crystal & symmetry & case & method & remark & result \\
\hline
Hf₄Ni₃P₈ & P4̄m2 & - & PBEsol+DMFT & - & largest lasting moment of a d shell in the paramagnet 0.051 μB; largest instantaneous moment of a d shell 0.979 μB \\
LiSr₂Fe₂N₃ & C2/c & point defect V_{N}× (6-fold site), 32-atom simulation cell & PBEsol+DMFT & - & largest lasting moment of a d shell in the paramagnet 2.242 μB; largest instantaneous moment of a d shell 2.600 μB \\
Ni₆Sb & P4/mmm & point defect Cu_{Ni} (site 2 of 3), site fraction 1/24 & PBEsol+DMFT & - & largest lasting moment of a d shell in the paramagnet 0.324 μB; largest instantaneous moment of a d shell 1.034 μB \\
CaMnOS & Cmc2₁ & - & PBEsol+DMFT & not the ground state & largest lasting moment of a d shell in the paramagnet 4.786 μB; largest instantaneous moment of a d shell 4.809 μB \\
BaCa₂Ti₂H₁₄ & I4/mmm & point defect V_{H}× (4-fold site), 38-atom simulation cell & PBEsol+DMFT & - & largest lasting moment of a d shell in the paramagnet 0.460 μB; largest instantaneous moment of a d shell 1.593 μB \\
VMnCoSi & F4̄3m & (110) surface plane, 5.9 Å thick & PBEsol+DMFT & - & largest lasting moment of a d shell in the paramagnet 0.857 μB; largest instantaneous moment of a d shell 2.139 μB; mass enhancement of the quasiparticles 1.588 \\
Ni₃Te₂Se₄ & C2/m & - & PBEsol+DMFT & - & largest lasting moment of a d shell in the paramagnet 0.236 μB; largest instantaneous moment of a d shell 1.093 μB; mass enhancement of the quasiparticles 1.305 \\
D019 WCo₃ & P6₃/mmc & point defect Hf_{W}, site fraction 1/6 & PBEsol+DMFT & - & largest lasting moment of a d shell in the paramagnet 0.228 μB; largest instantaneous moment of a d shell 1.457 μB \\
ScTi₂PtN & I4/mcm & - & PBEsol+DMFT & - & largest lasting moment of a d shell in the paramagnet 0.102 μB; largest instantaneous moment of a d shell 1.567 μB; mass enhancement of the quasiparticles 1.163 \\
MnGeO3 & C2/c & (001) surface, 5.2 Å film & PBEsol+DMFT & not the ground state & largest lasting moment of a d shell in the paramagnet 4.854 μB; largest instantaneous moment of a d shell 4.869 μB \\
Mo₄AlGeC₂ & P6̄m2 & - & PBEsol+DMFT & - & largest lasting moment of a d shell in the paramagnet 0.105 μB; largest instantaneous moment of a d shell 1.745 μB \\
Mg₄FeRh₅ & P4/mmm & point defect Pt_{Rh} (site 2 of 3), dopant: Pt, 10% & PBEsol+DMFT & - & largest lasting moment of a d shell in the paramagnet 2.903 μB; largest instantaneous moment of a d shell 3.048 μB \\
Y₅Ru₂O₁₂ & C2/m & - & PBEsol+DMFT & - & largest lasting moment of a d shell in the paramagnet 1.853 μB; largest instantaneous moment of a d shell 2.258 μB \\
BaNi2Sn2O7 & I4/mmm & N substituting for O (6-fold site), 1 in 14 & PBEsol+DMFT & not the ground state & largest lasting moment of a d shell in the paramagnet 1.833 μB; largest instantaneous moment of a d shell 1.882 μB \\
B1 InN & - & vanadium-on-In substitution, site fraction 1/16 & PBEsol+DMFT & - & largest lasting moment of a d shell in the paramagnet 2.016 μB; largest instantaneous moment of a d shell 2.264 μB \\
ZrTiAs2Te2 & Imm2 & - & PBEsol+DMFT & - & largest lasting moment of a d shell in the paramagnet 0.072 μB; largest instantaneous moment of a d shell 1.607 μB; mass enhancement of the quasiparticles 1.051 \\